DFT results

| Compound | Space group | Case | Functional | Cell length a [Å] | c-axis length [Å] | Doped-site bond distance d$_{avg}$, averaged over the 3 nearest neighbours [Å] | ΔV/V (per-atom volumes) [%] |
|---|---|---|---|---|---|---|---|
| Al$_5$Ba$_3$ | P6$_3$/mmc | point defect In$_{\mathrm{Al}}$ (3-fold site), 1 out of 20 | r2SCAN meta-GGA | 6.040 | 14.95 | 2.869 | 0.698 |